Computed values

When a surface In atom (bonded to 3 O, and to C of the adsorbate; 0.5 Å below the adsorbate-free surface's top heavy atom) beside reacted MgCp2 (split into C5H5Mg (on O and Zn) and C5H5 (on In)) on pristine surface of amorphous InGaZnO₄ (0.86 nm⁻² coverage) is calculated with r2SCAN on r2SCAN+rVV10 geometries (remark: one small patch, and a learned potential made the glass; other products may be lower), the ground-state Bader charge of In is 1.62 e and the final-state Bader charge of In, including the core-hole charge is 1.97 e.

When an O vacancy in cubic In₂O₃ (charge +2, atom: In with 5 O at 2.09 to 2.15 Å, 2.4 Å from the defect) is calculated with DFT (r2SCAN), the ground-state Bader charge of In is 1.86 e and the shift in the QTAIM atomic charge of In from its value in the defect-free crystal is -0.08 e.